Calculations on an unsupported (100) nanosheet comprising 6 cationic layers of orthorhombic Pca21-Hf0.5Zr0.5O2 (polar axis c, Hf and Zr in alternate planes, 1×2 cell, bare, doped with 1 La for Hf and 1 F for O per 51 Å² cell, dopants in the second cation layer at the face with the lower vacuum level before doping) with r2SCAN+rVV10 (remark: not checked against measurements) yield a distance between the closest pair of La and F atoms of 2.35 Å and a mean change of the bond vectors well away from the dopants of 0.02 Å.